Simulation summary

crystal  case  theory  remark  O–Hf distance (bond to the surface, before recoil) [Å]  mean internal O-H bond length of the group before the kick [Å]  net charge of the group from Bader analysis before the impulse [e]  net Bader charge of the kicked oxygen atom prior to recoil [e]  mean Bader charge on the bonded Hf neighbors before the kick [e]
rearranged form of amorphous HfO2 with F, then modified (added HF: 1.7 per nm²)  recoil ejection of H2O from the surface, center-of-mass impulse on H2O along the outward normal, with its O atom 0.58 Å below the highest atom and 1 O-Hf bond to the substrate, cell area 1.19 nm², T = 0 K  r2SCAN  a learned potential made the glass  2.24  0.98  0.08  -1.34  2.76